Computed values

Crystal, Space group, Theory, Result
rhombohedral Pb2ZnSnTe4, "R-3m, rhombohedral", SCAN, D(E) averaged from about 0.2 eV below to about 0.2 eV above EF 0.061 states/eV per atom
Zr4PdPt, P4/mmm, HSE, D(E) averaged from about 0.2 eV below to about 0.2 eV above EF 0.454 states/eV per atom; GH 55.19 GPa; Hill-averaged Young's modulus 146.0 GPa; C11 228.0 GPa; C12 98.27 GPa; C13 110.2 GPa
HfInSe2, R-3m, r²SCAN, D(E) averaged from about 0.2 eV below to about 0.2 eV above EF 0.420 states/eV per atom; mean magnitude of the group velocity on the Fermi surface 5.801 10⁵ m/s; direction-averaged Drude plasma frequency 4.051 eV; Drude plasma frequency for light polarized in the basal plane 4.814 eV; Drude ħω_p (c-axis component) 1.699 eV; ρ0λ averaged over transport directions 20.44 10⁻¹⁶ Ω m²
tetragonal NbTa3, "P4/mmm, tetragonal", r2SCAN+rVV10, D(E) averaged from about 0.2 eV below to about 0.2 eV above EF 1.313 states/eV per atom; mean magnitude of the group velocity on the Fermi surface 5.338 10⁵ m/s